Calculated properties

- AgCuCdSnSe$_4$ [I$\bar{4}$, #82]: HSE06 computed band gap 0.80 eV
- Sr$_2$Bi$_2$O$_5$ [Pnma, #62]: HSE06 computed band gap 3.20 eV